DFT-HSE06 run on InGaZnO₄ in #10, lithium dopant on a zinc site, Ga and Zn ordered in rows, charge 0, spin 1/2, about C1 symmetry, nucleus: O with 1 Li at 1.95 Å and 3 In at 2.13 to 2.14 Å, 2.84 Å from the atom with the most spin finished: ¹⁷O A-tensor eigenvalue of smallest magnitude = -0.06 MHz, ¹⁷O HFC principal value Aii (second largest in magnitude) = 0.20 MHz, principal component of A(¹⁷O) with the largest absolute value = -18.3 MHz, A_iso^core(¹⁷O) = 4.94 MHz
DFT-HSE06 run on α-quartz SiO2 in P3221, As on Si's site next to a vacancy of O, charge 0, spin 1/2, about C1 symmetry, nucleus: O with 1 Si at 1.62 Å and 1 As at 1.77 Å, 3.42 Å from the atom with the most spin finished: ¹⁷O A-tensor eigenvalue of smallest magnitude = 7.71 MHz, ¹⁷O HFC principal value Aii (second largest in magnitude) = 13.2 MHz, principal component of A(¹⁷O) with the largest absolute value = 15.7 MHz, A_iso^core(¹⁷O) = 0.57 MHz
DFT-HSE06 run on HfZrO4 in Pc, Ge on Hf's site, polar orthorhombic phase, Hf and Zr in alternate (001) planes, charge +1, spin 1/2, about C1 symmetry, nucleus: O with 2 Hf at 2.05 to 2.13 Å and 1 Zr at 2.17 Å, 4.99 Å from the atom with the most spin finished: ¹⁷O A-tensor eigenvalue of smallest magnitude = -0.01 MHz, ¹⁷O HFC principal value Aii (second largest in magnitude) = 0.09 MHz, principal component of A(¹⁷O) with the largest absolute value = -8.71 MHz, A_iso^core(¹⁷O) = 2.41 MHz
DFT-HSE06 run on monoclinic ZrO₂, magnesium dopant on a zirconium site, charge -1, spin 1/2, about C1 symmetry, nucleus: O with 2 Zr at 1.99 to 2.02 Å and 1 Mg at 2.14 Å, 2.76 Å from the atom with the most spin (remark: this charge is never the stable one) finished: ¹⁷O A-tensor eigenvalue of smallest magnitude = 0.50 MHz, ¹⁷O HFC principal value Aii (second largest in magnitude) = 0.59 MHz, principal component of A(¹⁷O) with the largest absolute value = -11.6 MHz, A_iso^core(¹⁷O) = 3.16 MHz
DFT-HSE06 run on β-Si₃N₄ in #176, interstitial oxygen atom paired with a silicon vacancy, charge -3, spin 1/2, about Cs symmetry, nucleus: O with 1 N at 1.33 Å, part of the defect and with the most spin finished: ¹⁷O A-tensor eigenvalue of smallest magnitude = 47.6 MHz, ¹⁷O HFC principal value Aii (second largest in magnitude) = 50.4 MHz, principal component of A(¹⁷O) with the largest absolute value = -262 MHz, A_iso^core(¹⁷O) = 86.8 MHz
DFT-HSE06 run on monoclinic HfO2 in P21/c, Si on Hf's site next to interstitial N, charge 0, spin 1/2, about C1 symmetry, nucleus: O with 1 Si at 1.68 Å and 2 Hf at 2.14 to 2.20 Å, 2.68 Å from the atom with the most spin (remark: this charge is never the stable one) finished: ¹⁷O A-tensor eigenvalue of smallest magnitude = -1.89 MHz, ¹⁷O HFC principal value Aii (second largest in magnitude) = -1.96 MHz, principal component of A(¹⁷O) with the largest absolute value = -8.91 MHz, A_iso^core(¹⁷O) = 1.59 MHz
DFT-HSE06 run on rock salt MgO, magnesium vacancy paired with a nitrogen dopant on an oxygen site, charge -2, spin 1/2, about C4v symmetry, nucleus: O with 6 Mg at 2.09 to 2.18 Å, 2.96 Å from the atom with the most spin, mean of 4 alike finished: ¹⁷O A-tensor eigenvalue of smallest magnitude = -2.45 MHz, ¹⁷O HFC principal value Aii (second largest in magnitude) = -2.45 MHz, principal component of A(¹⁷O) with the largest absolute value = -10.5 MHz, A_iso^core(¹⁷O) = 1.93 MHz
DFT-HSE06 run on zircon-type HfSiO₄, interstitial hydrogen atom paired with an interstitial hydrogen atom, charge -1, spin 1/2, about C2 symmetry, nucleus: O with 1 Si at 1.64 Å and 2 Hf at 2.12 to 2.31 Å, 1.98 Å from the atom with the most spin, mean of 2 alike (remark: this charge is never the stable one) finished: ¹⁷O A-tensor eigenvalue of smallest magnitude = -15.9 MHz, ¹⁷O HFC principal value Aii (second largest in magnitude) = -16.1 MHz, principal component of A(¹⁷O) with the largest absolute value = -42.0 MHz, A_iso^core(¹⁷O) = 6.79 MHz
DFT-HSE06 run on wurtzite ZnO in #186, manganese dopant on a zinc site, charge +1, spin 2, about Cs symmetry, nucleus: O with 1 Mn at 1.90 Å and 3 Zn at 2.02 to 2.07 Å, 1.9 Å from the atom with the most spin finished: ¹⁷O A-tensor eigenvalue of smallest magnitude = -0.56 MHz, ¹⁷O HFC principal value Aii (second largest in magnitude) = -7.88 MHz, principal component of A(¹⁷O) with the largest absolute value = -9.18 MHz, A_iso^core(¹⁷O) = 0.74 MHz
DFT-HSE06 run on alpha-Al2O3 in R-3c, Sn on Al's site, charge 0, spin 1/2, about C3 symmetry, nucleus: O with 3 Al at 1.85 to 1.97 Å and 1 Sn at 2.21 Å, 2.21 Å from the atom with the most spin, mean of 3 alike (remark: this charge is never the stable one) finished: ¹⁷O A-tensor eigenvalue of smallest magnitude = -26.0 MHz, ¹⁷O HFC principal value Aii (second largest in magnitude) = -26.1 MHz, principal component of A(¹⁷O) with the largest absolute value = -42.4 MHz, A_iso^core(¹⁷O) = 3.85 MHz
DFT-HSE06 run on anatase TiO₂, titanium vacancy, charge 0, spin 1, about C1 symmetry, nucleus: O with 2 Ti at 1.80 to 1.82 Å, 3.25 Å from the atom with the most spin (remark: the state is in doubt) finished: ¹⁷O A-tensor eigenvalue of smallest magnitude = -2.58 MHz, ¹⁷O HFC principal value Aii (second largest in magnitude) = -2.61 MHz, principal component of A(¹⁷O) with the largest absolute value = -6.52 MHz, A_iso^core(¹⁷O) = 0.85 MHz
DFT-HSE06 run on beta-Ga₂O₃ in #12, gallium vacancy paired with a fluorine dopant on an oxygen site, charge 0, spin 1, on the Ga site with 4 O at a mean 1.84 Å and the O site with 3 Ga at a mean 1.91 Å, about C1 symmetry, nucleus: O with 3 Ga at 1.87 to 2.01 Å, 3.18 Å from the atom with the most spin finished: ¹⁷O A-tensor eigenvalue of smallest magnitude = 12.5 MHz, ¹⁷O HFC principal value Aii (second largest in magnitude) = 12.8 MHz, principal component of A(¹⁷O) with the largest absolute value = -109 MHz, A_iso^core(¹⁷O) = 35.0 MHz